Computed values

RPBE run on Nb_3 cluster on the clean RuAl(110) surface, putative global minimum, unreacted with the surface (remark: the same calculation in r2SCAN+rVV10 missed its lab check) finished: Eb/n relative to isolated adatoms (positive = attractive) = -0.05 eV, energy cost of splitting off one atom as an isolated adatom = 0.35 eV, excess energy per atom relative to the bulk metal = 0.56 eV, Eb/n relative to isolated gas-phase atoms (positive = bound) = 5.83 eV
r2SCAN+rVV10 run on 6-atom Zn cluster on hydroxylated α-Al2O3(0001), with 15.3 bridging OH per nm², putative global minimum, unreacted with the surface (remark: this method missed its lab check) finished: Eb/n relative to isolated adatoms (positive = attractive) = 0.35 eV, energy cost of splitting off one atom as an isolated adatom = 0.45 eV, excess energy per atom relative to the bulk metal = 1.07 eV, Eb/n relative to isolated gas-phase atoms (positive = bound) = 0.62 eV, dissociation energy into adsorbed 4-atom and 2-atom clusters = 0.78 eV, dissociation energy into adsorbed 3-atom and 3-atom clusters = 1.14 eV
r2SCAN+rVV10 run on a 4-atom Sb cluster on monolayer MoTe2, lowest form found, unreacted with the surface (remark: this method missed its lab check) finished: Eb/n relative to isolated adatoms (positive = attractive) = 2.01 eV, energy cost of splitting off one atom as an isolated adatom = 3.35 eV, Eb/n relative to isolated gas-phase atoms (positive = bound) = 2.41 eV, dissociation energy into adsorbed 2-atom and 2-atom clusters = 3.23 eV
PBEsol run on Fe_n (n = 2) on bare rutile-phase TiO2(110), putative global minimum, unreacted with the surface (remark: the same calculation in r2SCAN+rVV10 missed its lab check; depends on the slab's thickness) finished: Eb/n relative to isolated adatoms (positive = attractive) = 0.05 eV, energy cost of splitting off one atom as an isolated adatom = 0.11 eV, excess energy per atom relative to the bulk metal = 2.24 eV, Eb/n relative to isolated gas-phase atoms (positive = bound) = 3.41 eV
RPBE run on a 3-atom Ni cluster on θ-TaN(0001), with a full layer of NH in the places of the next N, lowest form found, unreacted with the surface (remark: the same calculation in r2SCAN+rVV10 missed its lab check; rests on an intact structure that is metastable against reacting with the surface; an idealized termination) finished: Eb/n relative to isolated adatoms (positive = attractive) = 0.65 eV, excess energy per atom relative to the bulk metal = 1.76 eV, Eb/n relative to isolated gas-phase atoms (positive = bound) = 2.38 eV
rev-vdW-DF2 run on cluster of 2 magnesium atoms on hydroxylated monoclinic HfO2(-111) with terminal and bridging OH densities of 2.3 and 2.3 per nm², putative global minimum, unreacted with the surface (remark: the same calculation in r2SCAN+rVV10 missed its lab check; may include a change of the surface itself) finished: Eb/n relative to isolated adatoms (positive = attractive) = 0.17 eV, energy cost of splitting off one atom as an isolated adatom = 0.34 eV, excess energy per atom relative to the bulk metal = 0.63 eV, Eb/n relative to isolated gas-phase atoms (positive = bound) = 0.74 eV
PBEsol run on Ir_n (n = 2) on O-precovered W(110) (½ ML O in threefold hollows, 2×1 periodicity), lowest-energy structure found, surface reactions included (remark: the same calculation in r2SCAN+rVV10 missed its lab check; it reacts with the surface, and a lower structure may well be missing) finished: Eb/n relative to isolated adatoms (positive = attractive) = 0.07 eV, excess energy per atom relative to the bulk metal = 0.76 eV
rev-vdW-DF2 run on Zn_4 supported on CH3-passivated Si(111), every top-layer Si atom capped by a single CH3, putative global minimum, unreacted with the surface (remark: the same calculation in r2SCAN+rVV10 missed its lab check) finished: Eb/n relative to isolated adatoms (positive = attractive) = 0.15 eV, excess energy per atom relative to the bulk metal = 0.86 eV, Eb/n relative to isolated gas-phase atoms (positive = bound) = 0.24 eV, dissociation energy into adsorbed 2-atom and 2-atom clusters = 0.51 eV
PBEsol run on 4-atom Nb cluster on H-terminated Ru(0001), H in fcc sites at full monolayer coverage, putative global minimum, unreacted with the surface (remark: the same calculation in r2SCAN+rVV10 missed its lab check; a larger cell may hold a lower, longer shape; rests on an intact structure that is metastable against reacting with the surface) finished: Eb/n relative to isolated adatoms (positive = attractive) = 0.07 eV, energy cost of splitting off one atom as an isolated adatom = 0.26 eV, excess energy per atom relative to the bulk metal = 1.54 eV, dissociation energy into adsorbed 2-atom and 2-atom clusters = 1.09 eV
RPBE run on Cu_6 cluster on the clean IrO2(110) surface, putative global minimum, unreacted with the surface (remark: the same calculation in r2SCAN+rVV10 missed its lab check; may include a change of the surface itself; the thin slab distorts) finished: Eb/n relative to isolated adatoms (positive = attractive) = 0.35 eV, energy cost of splitting off one atom as an isolated adatom = 0.15 eV
r2SCAN+rVV10 run on a 2-atom Zn cluster on bare TaC(100), lowest form found, unreacted with the surface (remark: this method missed its lab check) finished: Eb/n relative to isolated adatoms (positive = attractive) = 0.33 eV, energy cost of splitting off one atom as an isolated adatom = 0.65 eV, excess energy per atom relative to the bulk metal = 0.66 eV, Eb/n relative to isolated gas-phase atoms (positive = bound) = 1.03 eV
rev-vdW-DF2 run on supported W_3 cluster on a single layer of WS2, putative global minimum, unreacted with the surface (remark: the same calculation in r2SCAN+rVV10 missed its lab check; the intact adatom is only metastable; rests on an intact structure that is metastable against reacting with the surface) finished: Eb/n relative to isolated adatoms (positive = attractive) = 2.78 eV
r2SCAN+rVV10 run on a 5-atom Fe cluster on monolayer 1T-PtSe2, lowest form found, unreacted with the surface (remark: this method missed its lab check; rests on an intact structure that is metastable against reacting with the surface) finished: Eb/n relative to isolated adatoms (positive = attractive) = 0.79 eV, energy cost of splitting off one atom as an isolated adatom = 1.17 eV, excess energy per atom relative to the bulk metal = 1.92 eV, Eb/n relative to isolated gas-phase atoms (positive = bound) = 2.97 eV
PBEsol run on Fe_6 cluster on the clean GaN(10-10) surface, putative global minimum, unreacted with the surface (remark: the same calculation in r2SCAN+rVV10 missed its lab check; the intact adatom is only metastable; a larger cell may hold a lower, longer shape; the flat form isn't level) finished: Eb/n relative to isolated adatoms (positive = attractive) = 1.31 eV, energy cost of splitting off one atom as an isolated adatom = 1.41 eV
r2SCAN+rVV10 run on 4-atom Re nanocluster on the clean (10-10) face of wurtzite-type ZnO, putative global minimum, unreacted with the surface (remark: this method missed its lab check; rests on an intact structure that is metastable against reacting with the surface) finished: Eb/n relative to isolated adatoms (positive = attractive) = 2.65 eV, energy cost of splitting off one atom as an isolated adatom = 4.26 eV, excess energy per atom relative to the bulk metal = 3.15 eV, Eb/n relative to isolated gas-phase atoms (positive = bound) = 4.81 eV, dissociation energy into adsorbed 2-atom and 2-atom clusters = 3.58 eV
r2SCAN+rVV10 run on Mn_2 on O-terminated TiN(111), O filling every site of the next N layer, putative global minimum, unreacted with the surface (remark: this method missed its lab check; an idealized termination) finished: Eb/n relative to isolated adatoms (positive = attractive) = -0.06 eV, energy cost of splitting off one atom as an isolated adatom = -0.11 eV, Eb/n relative to isolated gas-phase atoms (positive = bound) = 2.67 eV